DFT results

GaBN2 [R3m], (11-20) surface, 8.6 Å film | HSE06@PBE | theoretical min. direct gap: 3.376 eV
SiH [P-3m1], two-dimensional crystal, 3 layers | PBE0@PBE (remark: doubtful: differences from other cells or methods may come from unequal k-meshes, smearings or other settings) | theoretical band gap: 3.50 eV